Calculated properties

- molybdenum trisulfide in P4/ncc: HSE06+D3 maximum phonon frequency at Γ (simulation cell) 592.3 cm⁻¹